Calculated properties

[HSE06 + SOC] BaMgO2 (P4/nmm), p-type carriers: peak thermoelectric power factor per relaxation time at 300 K = 62 ×10¹⁰ W/(m K² s), peak thermoelectric power factor per relaxation time at 600 K = 100 ×10¹⁰ W/(m K² s), peak thermoelectric power factor per relaxation time at 900 K = 130 ×10¹⁰ W/(m K² s)